1. AlAs, (110) slab, approximately 14 Å thick, with P on the outermost As sites: LDA electron affinity 4.74 eV
2. ordered Ga$_{0.5}$Al$_{0.5}$N (P3m1), (11-20) slab, 4.8 Å thick layer: RPBE electron affinity 3.71 eV
3. ilmenite CdSnO$_{3}$, (0001) slab, 4.9 Å thick layer: LDA electron affinity 4.40 eV
4. InSb-I, (110) slab, 9.4 Å thick layer: GGA-PBE electron affinity 3.87 eV [experimental value: electron affinity 4.59 eV (single crystal, (110) face, photoelectric threshold minus gap)]